First-principles data

When TiTaAlC in P63mc is calculated with PET-OMAD-S (machine-learned potential), the E_f is -0.71 eV atom⁻¹.
When Ru3RhSn8 in P422, tetragonal is calculated with DFT-PBEsol, the E_f is -0.26 eV atom⁻¹.
When HfZrGe2Sb2 in Imma, orthorhombic is calculated with mBEEF, the E_f is -0.59 eV atom⁻¹.
When In2Ga2AlP5 in Imm2, orthorhombic is calculated with DFT-r2SCAN, the E_f is -0.50 eV atom⁻¹.
When Ga3AlP3Sb in Amm2, orthorhombic is calculated with vdW-DF2, the E_f is -0.39 eV atom⁻¹.
When La2TaVO8 in I-4m2, tetragonal is calculated with WC (remark: doubtful: it includes the strain energy of another functional's geometry), the E_f is -3.13 eV atom⁻¹.
When Fe2RuGa3 in P4/mmm, tetragonal is calculated with DFT-HSE06 (remark: doubtful: it relaxed to a cell whose proportions differ from the given one's by over 8%), the E_f is -0.16 eV atom⁻¹.
When BaAg2Ga in R-3m is calculated with DFT-PBEsol, the E_f is -0.25 eV atom⁻¹.
When In5Sb3Te3 in Pmm2, orthorhombic is calculated with AM05 (remark: doubtful: it includes the strain energy of another functional's geometry), the E_f is -0.17 eV atom⁻¹.
We ran r2SCAN+SOC on InGaAl3P5 in Imm2, orthorhombic and found that its E_f is -0.62 eV atom⁻¹.
We ran DFT-PBEsol on K2AgF5 in P4/mmm, tetragonal and found that its E_f is -1.93 eV atom⁻¹.
We ran DFT-HSE06 on La3ScO in Pm-3m, cubic and found that its E_f is -1.15 eV atom⁻¹.